Calculated properties

Calculations on Bi substituting for Te (next to 3 Cd and 1 Mg) in MgCdTe2 (P3m1) (1 in 18) with PET-OMat-S (machine-learned potential) yield a substitution energy E_sub of 1.72 eV.
Calculations on W substituting for Mo in hexagonal molybdenum(IV) telluride ((0001)-oriented, in-plane biaxial strain of +2%, 1 of 8 sites doped) with PET-OMat-S (machine-learned potential) (remark: doubtful: it includes the strain energy of another functional's geometry) yield a substitution energy E_sub of 0.58 eV.
With PET-MAD-S 1.6 (machine-learned potential), we obtain for Zr substituting for Ti in ordered Hf0.5Ti0.5C (R-3m) (1 in every 7 substituted) a substitution energy E_sub of 0.22 eV.
Calculations on Co substituting for Si (site 3 of 11) in GeSi11 (P3m1) (1 in every 33 substituted) with PBE (remark: doubtful: it includes the strain energy of another functional's geometry) yield a substitution energy E_sub of 1.90 eV.
Calculations on Sc substituting for Al (site 2 of 2) in InGa3Al2N6 (Pm) (1 in 4) with PBEsol yield a substitution energy E_sub of -0.11 eV.
With PET-MAD-S 1.6 (machine-learned potential), we obtain for As substituting for Ge (site 1 of 4) in SnGe4Si7 (P1) (1 in every 8 substituted) a substitution energy E_sub of -0.07 eV.
Calculations on Cu substituting for Hg (site 1 of 3) in Cd3Hg3STe5 (Cm) (1 in every 9 substituted) with PBEsol yield a substitution energy E_sub of 0.54 eV.
With r2SCAN, we obtain for Mo substituting for Nb (site 2 of 2) in HfNb3C4 (R-3m) (1 in every 12 substituted) (remark: doubtful: it includes the strain energy of another functional's geometry) a substitution energy E_sub of 1.41 eV.
Calculations on Ag substituting for Fe in FeIn2S4 (I41/amd) (1 in 4) with PBE yield a substitution energy E_sub of 0.01 eV.
With MACE-MPA-0 (machine-learned potential), we obtain for B substituting for Ge in ordered Ge0.5Si0.5O2 (P-421m) (1 in every 4 substituted) a substitution energy E_sub of 1.36 eV.
With MACE-MPA-0+D3(BJ) (machine-learned potential), we obtain for Pb substituting for In (site 1 of 2) in Y2Sc3In2N7 (Imm2) (1 in every 4 substituted) a substitution energy E_sub of 1.65 eV.
Calculations on As substituting for Se (next to 3 W) in WMo3S6Se2 (P3m1) (1 in every 6 substituted) with MACE-MPA-0+D3(BJ) (machine-learned potential) yield a substitution energy E_sub of 1.05 eV.
Calculations on P substituting for S (site 3 of 4) in HfSnS4 (P3m1) (1 in every 16 substituted) with r2SCAN (remark: doubtful: it includes the strain energy of another functional's geometry) yield a substitution energy E_sub of 3.00 eV.
Calculations on Cl substituting for S in orthorhombic palladium disulfide (1 in every 16 substituted) with LDA (remark: doubtful: it includes the strain energy of another functional's geometry) yield a substitution energy E_sub of 0.35 eV.
Calculations on vanadium substituting for Hf in ordered Hf0.5Zr0.5N (P4/mmm) (1 in every 8 substituted) with PET-OMAD-S (machine-learned potential) yield a substitution energy E_sub of 2.18 eV.
With LDA, we obtain for Ni substituting for Ag in AgCd2CCl (Pm) (1 in every 6 substituted) (remark: doubtful: it includes the strain energy of another functional's geometry) a substitution energy E_sub of 0.13 eV.